crystal & case & functional & remark & O K-edge absorption cross section at the 1st of 3 peaks [Mb] & cross section at the 2nd of 3 maxima in the O K-edge NEXAFS [Mb] & oxygen K-edge X-ray absorption cross section at peak 3 of 3 [Mb] \\
\hline
amorphous phase of InGaZnO₄ (3 K/ps quench) & O atom (of a hydroxyl; neighbours In at 2.11 Å (which has 6 O), In at 2.14 Å (6 O); H at 0.980 Å; 0.98 Å from the defect) at interstitial H (charge +1; as a hydroxyl; nearest metals In at 2.6 Å, Zn at 2.6 Å, In at 2.6 Å, Ga at 2.7 Å and Zn at 2.9 Å), smeared by 1 eV, energy axis anchored to the peak position measured for ZnO & LAK with a full core hole on r2SCAN geometries & not checked against measurements; a learned potential made the glass; includes a lasting rearrangement of the glass & 0.98 & 1.28 & 0.34 \\